DFT results

We ran LDA on Ta2Ru (Fmmm) (remark: doubtful: the average over energy may be far from the value at the Fermi level itself, and can even change the other way) and found that its density of states within about 0.4 eV of the Fermi energy is 0.776 states/eV per atom.
We ran r2SCAN on a neutral vacant P site (3-fold site) in Ni12 P7 Sc2 (P-6) (42-atom cell) and found that its mean radial displacement of the defect's first coordination shell (positive outward) is -0.100 angstrom and its largest host-atom relaxation distance is 0.142 angstrom.
When Li2HgSnS3Te (Cm) is calculated with LDA, the hole effective mass (harmonic mean over directions) is 0.722 m_0.
We ran r2SCAN on Hf5ZrRu6 (Cmmm) and found that its density of states within about 0.4 eV of the Fermi energy is 0.229 states/eV per atom.
When Au3 Se4 Ta1 (P-43m) is calculated with HSE06, the a-axis length is 6.114 angstrom, the calculated density is 7.902 g/cm³, the average nearest-neighbor distance ⟨dNN⟩ is 2.523 angstrom and the mean nearest-neighbour (NN) distance of selenium for a coordination number of 4 is 2.567 angstrom.
When a Hf atom occupying a Nb lattice site in α-NbPd3 (1 in 9) is calculated with PBEsol, the substitution energy is -1.50 eV.
We ran HSE12s on the (001) surface of Pt8Sn (I4/mmm) (5.9 Å film) and found that its density of states within about 0.2 eV of the Fermi energy is 0.644 states/eV per atom.
When Ag5 La1 (F-43m) is calculated with r2SCAN, the a-axis length is 7.891 angstrom.
We ran r2SCAN+D3(BJ)-ATM on the neutral Pt self-interstitial in ordered IrPt3Ge0.5Si3.5 (Pm) (32-atom cell, from the pure elements) (remark: doubtful: it includes the strain energy of another functional's geometry) and found that its formation energy is 1.82 eV.
When the (100) surface of Pb3Sn2SeTe4 (Imm2) (8.9 Å film) is calculated with TM (remark: doubtful: it includes the strain energy of another functional's geometry), the specific surface energy is 0.34 J/m^2.
We ran r2SCAN+D3(BJ) on a sheet of ScIBr (P21/m) (3 layers) (remark: doubtful: the cells may differ in a second way, such as a distortion that only some of them made, so their differences needn't come from the stated change) and found that its density of states within about 0.2 eV of the Fermi energy is 0.702 states/eV per atom.
When ordered Mg0.2Cd0.4Hg0.4Te (Imm2) is calculated with PBEsol, the calculated E_gap is 0.29 eV.
We ran optB88-vdW on the (10-10) surface of ordered Pb2CdSe2.5Te0.5 (P-3m1) (7.4 Å film) and found that its ionization potential is 4.90 eV.
We ran HSE12s on the (11-20) surface of Cu5 Ni1 (P-3m1) (6.3 Å film) and found that its density of states within about 0.2 eV of the Fermi energy is 0.183 states/eV per atom, its spin polarization near the Fermi level is -3.51 % and its largest atomic spin magnetic moment is 1.046 μ_B.
When a Bi atom occupying a Pb lattice site in C1 La3 Pb1 (R-3m) (1 in 7) is calculated with r2SCAN+SOC, the density of states within about 0.4 eV of the Fermi energy is 0.552 states/eV per atom.
We ran r2SCAN on a Ta atom occupying an In lattice site in TlSe-type In0.5Ga0.5Te (1 in 8) (remark: doubtful: the moment doesn't fit the electron count, so bands are partly filled on this k-mesh) and found that its total spin magnetic moment of the cell is 1.213 μ_B and its largest atomic spin magnetic moment is 1.081 μ_B.
We ran HSE12s on a P atom occupying a Se lattice site (site 4 of 4) in Mo3 Re1 Se8 (Imm2) (1 in 16) and found that its density of states within about 0.4 eV of the Fermi energy is 0.134 states/eV per atom.
We ran PET-OMat-S (machine-learned potential) on Y4SiPSe2 (P2/m) and found that its K0 is 72 GPa.
When a Ti atom occupying a Zr lattice site (14-fold site) in Al1 N1 Zr3 (Cmcm) (1 in 18) is calculated with r2SCAN, the substitution energy is 0.40 eV.
We ran r2SCAN+SOC on Pb substituting for Ga in Mg2RhGa (P63/mmc) (1 in 8) (remark: doubtful: it includes the strain energy of another functional's geometry) and found that its substitution energy is 1.01 eV.
We ran HSE06 on Y3CuSnS7 (P63) and found that its calculated width of the largest electronic gap close to EF is 2.600 eV and its calculated electronic gap between occupied and empty levels is 2.600 eV.
When a neutral Ar interstitial in scandium antimonide (P6_3/mmc) (32-atom cell, Sb-rich) is calculated with r2SCAN+SOC (remark: doubtful: it includes the strain energy of another functional's geometry), the formation energy is 6.68 eV.
We ran PET-OMat-S+D3(BJ) (machine-learned potential) on a Hg atom occupying an In lattice site (site 7 of 8) in ordered InP0.5As0.375Sb0.125 (Cm) (1 in 16) and found that its substitution energy is 0.93 eV.
When the (11-20) surface of Hf3TiP4 (P3m1) (5.4 Å film) is calculated with PBEsol, the density of states within about 0.2 eV of the Fermi energy is 0.476 states/eV per atom.
When a Sc atom occupying a Ca lattice site (site 3 of 3) in ordered Sr0.25Ca0.75Cu (P3m1) (1 in 12) is calculated with SevenNet-l3i5 (machine-learned potential), the substitution energy is 0.55 eV.
We ran r2SCAN on a neutral vacant Se site (next to 4 Ni) in Au1 Ni5 Se8 (F-43m) (28-atom cell) and found that its mean radial displacement of the defect's first coordination shell (positive outward) is 0.351 angstrom and its largest host-atom relaxation distance is 0.972 angstrom.
When Cd3HgSe4 (Amm2) is calculated with PBEsol, the formation energy per atom is -0.47 eV per atom.
When the (110) surface of Cu1 In2 Pd3 (P4/mmm) (6.9 Å film) is calculated with PBEsol (remark: doubtful), the density of states within about 0.2 eV of the Fermi energy is 0.329 states/eV per atom.
We ran N12-SX on the (110) surface of ordered Cd0.5Zn0.5S (Pmn2_1) (6.8 Å film) and found that its conduction band minimum below the vacuum level is 3.42 eV.
When SrMgAl3Si (P3m1) is calculated with PET-MAD-S 1.6 (machine-learned potential), the shear modulus (VRH average) is 28.32 GPa, the Hill Young's modulus EH is 70.55 GPa, the largest normal-mode wavenumber at the simulation cell's Brillouin-zone center is 325.6 cm-1, the SrMgSi4–SrMgAl4 mixing energy (P6/mmm endmembers as reference) is -31.52 meV/atom, the Poisson's ratio (Voigt–Reuss–Hill average) is 0.246 and the longitudinal sound speed in the polycrystalline material is 5.430 km s⁻¹.
When Al1 Ca1 Si1 Zn2 (Imm2) is calculated with HSE06, the calculated E_gap is 0.00 eV.
We ran vdW-DF2 on a 2D slab of Se6 Ta1 Zr2 (R-3) (2 layers) and found that its vacuum work function is 5.37 eV.